Simulation summary

Within PBEsol on HSE06 geometries, a W–vacancy defect pair (W_In–V_Ga) in IGZO (InGaZnO4) (P2/m) (Ga and Zn ordered in rows, charge +2, spin 1, on the In site with 6 O at a mean 2.19 Å, about C1 symmetry, nucleus: Ga with 5 O at 1.86 to 2.17 Å, 4.01 Å from the atom with the most spin) (remark: the isotropic part lacks core polarization) is found to have an isotropic ⁶⁹Ga hyperfine coupling a of -40.8 MHz and an axial ⁶⁹Ga hyperfine coupling b (A∥ = a + 2b) of -0.27 MHz.
A vacancy–vacancy defect pair (V_Ga–V_N) in gallium nitride (GaN) (charge +1, spin 1/2, about C1 symmetry, nucleus: Ga with 4 N at 1.93 to 1.96 Å, 1.93 Å from the atom with the most spin) was studied in HSE06 (remark: the isotropic part lacks core polarization), where its isotropic ⁶⁹Ga hyperfine coupling a equals -98.8 MHz and its axial ⁶⁹Ga hyperfine coupling b (A∥ = a + 2b) equals 0.89 MHz.